Calculated properties

- Au2Cu3Zn3 [Pmmm]: r2SCAN lattice constant a 3.867 Å, lattice constant b 3.869 Å, lattice constant c 7.393 Å
- CaZn2Sb2 [Amm2], P substituting for Sb (8-fold site), 1 in 12: r2SCAN lattice constant a 4.325 Å, lattice constant b 4.257 Å, lattice constant c 13.77 Å, mean distance from the doped site to its 8 nearest neighbours 2.867 Å, change in volume per atom -2.015 %
- Y2Ir3AuSi4 [C222], Ge substituting for Si (site 2 of 3), 1 in 12: PBEsol lattice constant a 5.852 Å, lattice constant b 5.824 Å, lattice constant c 9.910 Å, mean distance from the doped site to its 4 nearest neighbours 2.451 Å, change in volume per atom 0.555 %
- europium silver phosphide (EuAgP) [P6<sub>3</sub>/mmc], bismuth atom occupying a phosphorus lattice site (BiP), sublattice concentration 1/8: PBEsol lattice constant a 4.380 Å, lattice constant c 7.834 Å, mean distance from the doped site to its 3 nearest neighbours 2.727 Å, change in volume per atom 3.676 %
- Ag2 Ge1 K2 Se4 [Fddd], radium atom occupying a potassium lattice site (RaK), sublattice concentration 1/8: r2SCAN lattice constant a 6.581 Å, lattice constant b 13.89 Å, lattice constant c 22.25 Å, mean distance from the doped site to its 17 nearest neighbours 3.875 Å, change in volume per atom 0.917 %
- Ru7Co5 [P3m1], Fe substituting for Ru (site 5 of 7), 14.3% Fe: r2SCAN (remark: not the ground state) lattice constant a 2.648 Å, lattice constant c 24.58 Å, mean distance from the doped site to its 12 nearest neighbours 2.583 Å, change in volume per atom -0.900 %
- Pt2S2SeTe [P3m1], As substituting for Te (site 2 of 2), 1 in 6: r2SCAN+D3(BJ) lattice constant a 3.705 Å, lattice constant c 20.63 Å, mean distance from the doped site to its 3 nearest neighbours 2.453 Å, change in volume per atom -1.881 %
- Au5Sn [R32], Ir substituting for Au (next to 10 Au and 2 Sn), 1 in 20: r2SCAN lattice constant a 5.114 Å, lattice constant c 14.53 Å, mean distance from the doped site to its 12 nearest neighbours 2.918 Å, change in volume per atom -0.847 %
- Ba2 Cd1 F2 Se2 [P-4m2]: r2SCAN lattice constant a 4.290 Å, lattice constant c 9.551 Å
- Li4HF3 [Pm-3m]: HSE06 lattice constant a 4.008 Å
- SrSi2 [P4332], As substituting for Si, 1 in 16: r2SCAN lattice constant a 6.568 Å, mean distance from the doped site to its 3 nearest neighbours 2.522 Å, change in volume per atom 1.101 %
- scheelite-type LiBiF<sub>4</sub>, sulfur atom occupying a fluorine lattice site (SF), sublattice concentration 1/16: HSE06 lattice constant a 5.395 Å, lattice constant c 11.41 Å, mean distance from the doped site to its nearest neighbour 2.510 Å, change in volume per atom 5.555 %
- B2 PdIn, scandium atom occupying an indium lattice site (ScIn), sublattice concentration 1/16: r2SCAN lattice constant a 3.267 Å, mean distance from the doped site to its 8 nearest neighbours 2.813 Å, change in volume per atom 0.102 %
- B2 IrAl [Pm-3m], lithium atom occupying an iridium lattice site (LiIr), sublattice concentration 1/16: r2SCAN lattice constant a 2.990 Å, mean distance from the doped site to its 8 nearest neighbours 2.551 Å, change in volume per atom -0.306 %
- InGa2AlAs4 [P-42m], Pb substituting for In, 1 in 4: r2SCAN lattice constant a 5.804 Å, lattice constant c 5.818 Å, mean distance from the doped site to its 4 nearest neighbours 2.740 Å, change in volume per atom 1.516 %
- silicon(IV) oxide [P1], niobium atom occupying a silicon lattice site (NbSi) (site 2 of 4), sublattice concentration 1/16: PBEsol lattice constant a 4.987 Å, lattice constant b 7.164 Å, lattice constant c 7.011 Å, mean distance from the doped site to its 4 nearest neighbours 1.908 Å, change in volume per atom 2.767 %
- hafnium zirconium titanium nitride (HfZr<sub>4</sub>TiN<sub>6</sub>) [P3m1]: r2SCAN lattice constant a 3.201 Å, lattice constant c 15.66 Å
- Cd6HgTe7 [P1]: r2SCAN lattice constant a 4.641 Å, lattice constant b 8.034 Å, lattice constant c 13.91 Å
- bismuth indium sulfide (BiInS<sub>3</sub>) [Pnma], cadmium atom occupying a bismuth lattice site (CdBi), sublattice concentration 1/8: r2SCAN lattice constant a 9.462 Å, lattice constant b 3.923 Å, lattice constant c 13.04 Å, mean distance from the doped site to its 6 nearest neighbours 2.846 Å, change in volume per atom -1.359 %
- barium zirconium phosphide (BaZrP<sub>2</sub>) [C2/m]: r2SCAN lattice constant a 6.913 Å, lattice constant b 3.993 Å, lattice constant c 7.604 Å, density 4.824 g/cm³, mean distance to the nearest neighbour 2.829 Å, mean distance from Zr to its 6 nearest neighbours 2.712 Å
- strontium iridium oxide (SrIr<sub>2</sub>O<sub>6</sub>) [P-31m]: r2SCAN lattice constant a 5.306 Å, lattice constant c 5.200 Å, density 7.441 g/cm³, mean distance to the nearest neighbour 2.030 Å
- cadmium mercury zinc telluride (CdHg<sub>4</sub>Zn<sub>2</sub>Te<sub>7</sub>) [Imm2], antimony atom occupying a tellurium lattice site (SbTe) (site 3 of 7), sublattice concentration 1/14: r2SCAN lattice constant a 4.494 Å, lattice constant b 4.516 Å, lattice constant c 45.84 Å, mean distance from the doped site to its 4 nearest neighbours 2.756 Å, change in volume per atom -0.400 %
- InGa2As3 [P31m], Sb substituting for As (next to 4 Ga), 1 in 18: r2SCAN lattice constant a 7.130 Å, lattice constant c 6.786 Å, mean distance from the doped site to its 4 nearest neighbours 2.630 Å, change in volume per atom 1.322 %
- VSe [Cmcm], Hf substituting for V, 1 in 16: r2SCAN lattice constant a 3.844 Å, lattice constant b 6.377 Å, lattice constant c 6.067 Å, mean distance from the doped site to its 6 nearest neighbours 2.698 Å, change in volume per atom 0.618 %